We ran r²SCAN + spin-orbit coupling on triclinic C14H12Br4 (P-1) and found that its valence spin splitting is 0.00 meV, its valence spin splitting coefficient α is 0.00 eV Å, its conduction spin splitting is 0.00 meV and its conduction spin splitting coefficient α is 0.00 eV Å.
When monoclinic As2 O7 Rb1 Sc1 (P2_1/c) is calculated with r²SCAN + spin-orbit coupling, the valence spin splitting is 0.00 meV, the valence spin splitting coefficient α is 0.00 eV Å, the conduction spin splitting is 0.00 meV and the conduction spin splitting coefficient α is 0.00 eV Å.
When monoclinic Bi3 Cu1 O6 (P2/m) is calculated with r²SCAN + spin-orbit coupling, the valence spin splitting is 0.00 meV, the valence spin splitting coefficient α is 0.00 eV Å, the conduction spin splitting is 0.00 meV and the conduction spin splitting coefficient α is 0.00 eV Å.
When rhombohedral Bi1 La3 Rb4 S8 (R-3m) is calculated with r²SCAN + spin-orbit coupling, the valence spin splitting is 0.00 meV, the valence spin splitting coefficient α is 0.00 eV Å, the conduction spin splitting is 0.00 meV and the conduction spin splitting coefficient α is 0.00 eV Å.
We ran r²SCAN + spin-orbit coupling on monoclinic C10H16N4O5 (C2/c) and found that its valence spin splitting is 0.00 meV, its valence spin splitting coefficient α is 0.00 eV Å, its conduction spin splitting is 0.00 meV and its conduction spin splitting coefficient α is 0.00 eV Å.
When tetragonal Ca1 N1 O2 Pa1 (I4/mcm) is calculated with r²SCAN + spin-orbit coupling, the valence spin splitting is 0.00 meV, the valence spin splitting coefficient α is 0.00 eV Å, the conduction spin splitting is 0.00 meV and the conduction spin splitting coefficient α is 0.00 eV Å.
When monoclinic Au1 La1 Se3 Sr1 (P2_1/m) is calculated with r²SCAN + spin-orbit coupling, the valence spin splitting is 0.00 meV, the valence spin splitting coefficient α is 0.00 eV Å, the conduction spin splitting is 0.00 meV and the conduction spin splitting coefficient α is 0.00 eV Å.
We ran r²SCAN + spin-orbit coupling on monoclinic C13H15O4P (P2_1) and found that its valence spin splitting is 0.00 meV and its conduction spin splitting is 0.00 meV.
When monoclinic Ca3 O14 Si4 Sn2 (C2/c) is calculated with r²SCAN + spin-orbit coupling, the valence spin splitting is 0.00 meV, the valence spin splitting coefficient α is 0.00 eV Å, the conduction spin splitting is 0.00 meV and the conduction spin splitting coefficient α is 0.00 eV Å.
When orthorhombic Au2 O10 Se3 (Cmc2_1) is calculated with r²SCAN + spin-orbit coupling, the valence spin splitting is 9 meV, the valence spin splitting coefficient α is 0.11 eV Å, the conduction spin splitting is 5 meV and the conduction spin splitting coefficient α is 0.26 eV Å.
We ran r²SCAN + spin-orbit coupling on monoclinic Ag3 S4 V1 (C2/c) and found that its valence spin splitting is 0.00 meV, its valence spin splitting coefficient α is 0.00 eV Å, its conduction spin splitting is 0.00 meV and its conduction spin splitting coefficient α is 0.00 eV Å.
We ran r²SCAN + spin-orbit coupling on triclinic C10H17N3O6 (P-1) and found that its valence spin splitting is 0.00 meV, its valence spin splitting coefficient α is 0.00 eV Å, its conduction spin splitting is 0.00 meV and its conduction spin splitting coefficient α is 0.00 eV Å.